{"compound": "gas-phase ion-pair formation e⁻ + Nb(OEt) → Nb⁺ + OEt⁻ + e⁻", "method": "r2SCAN-D4//ωB97X-D3(BJ)", "remark": "not checked against measurements; an atom's spin-orbit lowering may be too small", "0 K thermochemical threshold energy [eV]": 9.63}
{"compound": "HCl on F-capped TiN(111), one full F layer on the next layer's N sites", "system": "coverage 1.08 × 10¹⁴ cm⁻², molecular state", "method": "r2SCAN+rVV10", "remark": "an idealized termination", "surface deformation energy [eV]": 0.01, "ΔE_def of the adsorbate [eV]": 0.00, "interaction energy of the deformed adsorbate and surface [eV]": -0.16, "E_ads,nl (nonlocal dispersion part of the adsorption energy) [eV]": -0.10, "zero-point vibrational energy difference upon adsorption [eV]": 0.03, "highest harmonic wavenumber of the adsorbate [cm⁻¹]": 2922}
{"compound": "ZB GaAs", "system": "Br on As's site, charge +2, no free-carrier scattering, 1e20 defects/cm³", "method": "r2SCAN + T-matrix and Boltzmann transport", "remark": "this method missed its lab check on dopants that give free carriers", "average inverse relaxation time for phonon-defect scattering at 0.5 THz (mass term only) [ns⁻¹]": 5.6e-05, "average inverse relaxation time for phonon-defect scattering at 1 THz (mass term only) [ns⁻¹]": 0.0011, "average inverse relaxation time for phonon-defect scattering at 1.5 THz (mass term only) [ns⁻¹]": 0.0080, "average inverse relaxation time for phonon-defect scattering at 2 THz (mass term only) [ns⁻¹]": 0.058, "average inverse relaxation time for phonon-defect scattering at 3 THz (mass term only) [ns⁻¹]": 0.094, "average inverse relaxation time for phonon-defect scattering at 4 THz (mass term only) [ns⁻¹]": 0.036}
{"compound": "the gas-phase dissociative ionization e⁻ + GaCl(OH) → GaCl⁺ + OH + 2 e⁻", "method": "r2SCAN-D4//ωB97X-D3(BJ)", "remark": "not checked against measurements", "0 K thermochemical threshold energy [eV]": 12.02}
{"compound": "low-density non-crystalline InGaZnO₄ (mass density 4.75 g/cm³)", "system": "Ga atom (neighbours O at 1.81, 1.84 and 1.85 Å; H at 1.82 Å; nearest metal Zn at 3.17 Å; 1.82 Å from the defect) with the most spin in its sphere at an O vacancy holding two H (charge +1; as H2; the missing O was bonded to 2 In, 1 Ga and 1 Zn; nearest metals Zn at 2.2 Å, Ga at 2.3 Å, In at 2.6 Å, In at 2.6 Å and Ga at 3.2 Å)", "method": "HSE06 on r2SCAN geometries", "remark": "not checked against measurements; a learned potential made the glass; this method's Ga and In couplings were 30 to 70% too small in two measured radicals; the isotropic part lacks core polarization; this form is never the stable one in HSE06", "isotropic hyperfine parameter for ⁶⁹Ga [MHz]": 1451, "principal hyperfine parameter Aii(⁶⁹Ga), smallest by absolute value [MHz]": 1379, "⁶⁹Ga hyperfine tensor eigenvalue of second-largest magnitude [MHz]": 1382, "⁶⁹Ga hyperfine principal value (largest in magnitude) [MHz]": 1590}
{"compound": "non-crystalline In–Ga–Zn oxide with [In]:[Ga]:[Zn] = 2:3:1", "system": "O atom (bonded to 1 In and 2 Ga at 1.86 to 2.21 Å), pristine, quenched model 1", "method": "r2SCAN", "remark": "such values missed their lab check; a learned potential made the glass", "C_Q (e²qQ/h) of ¹⁷O [MHz]": 5.04, "EFG asymmetry parameter η": 0.37}
{"compound": "diamond-cubic Ge", "space_group": "Fd-3m", "system": "N(Ge) center, spin state with total moment 0 μB for defect charge +1 and 1 μB for defect charge 0", "method": "HSE06", "(+1/0) defect level above the top of the valence band [eV]": 0.31, "donor ionization energy (+1/0) [eV]": 0.48}
{"compound": "gaseous MoHI3", "method": "PW6B95-D3(BJ)//ωB97X-D3(BJ)", "remark": "the singlet is spin-contaminated, so the true gap may be twice this", "E(singlet) − E(triplet) [kJ mol⁻¹]": 33.8}
{"compound": "gaseous MoEtCl", "system": "name: chloro(ethyl)molybdenum", "method": "CCSD(T)//ωB97X-D3(BJ)", "remark": "not checked against measurements", "first vertical ionization energy [eV]": 7.93, "AIE [eV]": 7.74, "adiabatic electron affinity (rearranged anion) [eV]": 1.13, "anion vertical detachment energy (after anion rearrangement) [eV]": 2.51}
{"compound": "Si(100)(2×1)-H, one H atop each dimer atom", "system": "etch step Cl2(g) → Cl (on its neighbour Si) + Cl (on the site's own Si), with the surface's Si-Si (the named bond) parted (the first reaction of Cl2 near the Si-Si dimer bond of (*Si)2(*SiH)SiH), periodic surface cell, 1.18 nm² in area", "method": "r2SCAN+rVV10", "Cl-Cl distance at the transition state, a bond that the reaction breaks [Å]": 2.25, "ω_imag at the TS, lower bound on its absolute value [cm⁻¹]": 136}
{"compound": "AB-type thermal ALD cycle for Ru on Ru(0001) (A = Ru(cod)(CO)₃, B = N₂H₄)", "system": "doses: 10 Pa for 2 s then 100 Pa for 10 s, with 5 s purges, cod: 1,5-cyclooctadiene", "method": "a mean-field microkinetic model on r2SCAN+rVV10//rev-vdW-DF2 (worse than guessing on published processes)", "remark": "this model missed its lab check; the model has no sink for the precursor's carbon, so any that stays limits growth; self-limited growth; the cycles swing, perhaps falsely, and their mean is taken", "net growth per cycle (GPC) of Ru at 400 °C [atoms/nm²]": 0.44}
{"compound": "gaseous Ni(dmap)", "system": "name: (1-dimethylamino-2-propoxo)nickel", "method": "ωB97X-D3(BJ)", "Hirshfeld partial charge on nickel [e]": 0.16, "Hirshfeld charge on the 1-dimethylamino-2-propoxo ligand [e]": -0.16, "net Hirshfeld spin population at the Ni site": 0.92, "Hirshfeld spin population on the 1-dimethylamino-2-propoxo ligand": 0.08}